Calculated properties

- C (space group Fd-3m), Ge_C at the extrinsic Frank partial, Burgers vector 1/3⟨111⟩, line along ⟨110⟩, fault plane (111), core structure: 5/7 ring, with every atom fourfold, one defect per 10.1 Å of line: HSE06 on r²SCAN geometries (remark: the same calculation in r2SCAN missed its lab check in Si) binding energy to the dislocation (positive if they attract, charge 0) 4.02 eV
- GaAs (space group F-43m), tin on the gallium sublattice at the Ga core of an undissociated 60° perfect dislocation, Burgers vector 1/2⟨110⟩, line along ⟨110⟩, glide plane (111), core structure: glide set, with a 5/7 ring and a single period, one defect per 16.0 Å of line: r²SCAN (remark: this method missed its lab check in Si; includes the potential of a charged line, which depends on the cell) binding energy to the dislocation (positive if they attract, Fermi level at mid-gap, charge -1 at the core and +1 in the bulk) 0.39 eV, binding energy to the dislocation (positive if they attract, charge +1) 0.11 eV
- SiC (space group F-43m), Si on C's site at the Si core of the 90° Shockley partial, Burgers vector 1/6⟨112⟩, line along ⟨110⟩, glide plane (111), core structure: glide set, with the double-period reconstruction, one defect per 12.3 Å of line: HSE06 on r²SCAN geometries (remark: the same calculation in r2SCAN missed its lab check in Si) binding energy to the dislocation (positive if they attract, Fermi level 0.64 eV above the valence band) 3.18 eV, binding energy to the dislocation (positive if they attract, Fermi level 2.23 eV above the valence band) 2.34 eV
- AlAs (space group F-43m), Al-site Si in the core of the 90° Al-core Shockley partial, Burgers vector 1/6⟨112⟩, line along ⟨110⟩, glide plane (111), core structure: glide set, with the double-period reconstruction, one defect per 16.1 Å of line: HSE06 on r²SCAN geometries (remark: the same calculation in r2SCAN missed its lab check in Si; includes the potential of a charged line, which depends on the cell) binding energy to the dislocation (positive if they attract, Fermi level 0.94 eV above the valence band) 1.16 eV, binding energy to the dislocation (positive if they attract, Fermi level 1.68 eV above the valence band) 1.16 eV